{"compound": "4H-SiC", "system": "N–vacancy complex (N_C–V_C), global-minimum configuration found for each charge state", "method": "hybrid DFT (HSE06)", "remark": "its two charges lie on unlike sites or axes; a charge isn't stable at this strain; not checked against measurements", "Fermi level above E_V at which the stable charge state changes between +1 and 0, with +2% biaxial strain in the (001) plane [eV]": 2.038}
{"compound": "hexagonal La2O3", "system": "Si–vacancy complex (Si_La–V_O), global-minimum configuration found for each charge state", "method": "hybrid DFT (HSE06)", "remark": "the supercell may bias an open shell's anisotropy; it may have changed its form; not checked against measurements", "Fermi level above E_V at which the stable charge state changes between +3 and +2, with +2% biaxial strain in the (001) plane [eV]": 3.658}
{"compound": "ordered Hf0.5Zr0.5O2", "space_group": "#7", "system": "W replacing Hf (W_Hf), ordered alloy, lowest-energy configuration for each charge state", "method": "hybrid DFT (HSE06)", "remark": "the supercell may bias an open shell's anisotropy; it may have changed its form; not checked against measurements", "Fermi level above E_V at which the stable charge state changes between +1 and 0, with +2% biaxial strain in the (001) plane [eV]": 3.502}
{"compound": "α-quartz SiO2", "space_group": "#154", "system": "As–F complex (As_Si–F_O), global-minimum configuration found for each charge state", "method": "hybrid DFT (HSE06)", "remark": "it may have changed its form; not checked against measurements", "Fermi level above E_V at which the stable charge state changes between 0 and -2, with +2% biaxial strain in the (001) plane [eV]": 6.970}
{"compound": "HfO2", "space_group": "Pca21", "system": "W on Hf's site, in its lowest form at each charge", "method": "hybrid DFT (HSE06)", "remark": "the supercell may bias an open shell's anisotropy; it may have changed its form; not checked against measurements", "Fermi level above E_V at which the stable charge state changes between +2 and +1, with +2% biaxial strain in the (001) plane [eV]": 3.140}
{"compound": "w-AlN", "system": "B–vacancy complex (B_Al–V_N), global-minimum configuration found for each charge state", "method": "hybrid DFT (HSE06)", "remark": "a charge isn't stable at this strain; not checked against measurements", "Fermi level above E_V at which the stable charge state changes between +1 and 0, with +2% biaxial strain in the (001) plane [eV]": 4.468}
{"compound": "diamond cubic Si", "system": "Cu interstitial defect (Cu_i), global-minimum configuration found for each charge state", "method": "hybrid DFT (HSE06)", "remark": "a charge isn't stable at this strain", "Fermi level above E_V at which the stable charge state changes between +1 and 0, with +2% biaxial strain in the (001) plane [eV]": 0.833}
{"compound": "beta-Si3N4", "system": "O interstitial defect (O_i), global-minimum configuration found for each charge state", "method": "hybrid DFT (HSE06)", "remark": "a doubtful state; it may have changed its form; not checked against measurements", "Fermi level above E_V at which the stable charge state changes between 0 and -2, with +2% biaxial strain in the (001) plane [eV]": 2.211}